Simulation summary

1. I2 Rb1 [C2/m]: LDA mean atomic volume 43.1 Å^3/atom